Ba3IrN3(0001) [P63/m]
functional: r2SCAN+rVV10
surface energy: 0.6 J/m²

Ga4P3N(010) [Amm2]
functional: r2SCAN+rVV10
surface energy: 0.9 J/m²

Hf4ON(10-1) [P21/c]
functional: DFT (r2SCAN)
surface energy: 2.2 J/m²

SnSb2Te4 [R-3m], (0001) surface
functional: DFT (r2SCAN)
surface energy: 0.0 J/m²

Ta8Ru(211) [I4/mmm]
functional: r2SCAN+rVV10
surface energy: 3.3 J/m²

AlNbO4 [P2/c], (010) surface
functional: DFT (r2SCAN)
surface energy: 1.1 J/m²

SrCdBi2 [I4/mmm], (114) surface
functional: r2SCAN+rVV10
surface energy: 0.7 J/m²

ZnGa3ON3(100) [P1]
functional: DFT (r2SCAN)
surface energy: 1.6 J/m²

Zn2NI(021) [Pnma]
functional: r2SCAN+rVV10
surface energy: 0.8 J/m²

Ba3Nb2O8(01-12) [R-3]
functional: DFT (r2SCAN)
surface energy: 0.6 J/m²

Mg2ZnTe3(010) [Cc]
functional: DFT (r2SCAN)
surface energy: 0.3 J/m²

Sc3Al(30-31) [P63/mmc]
functional: DFT (r2SCAN)
surface energy: 1.4 J/m²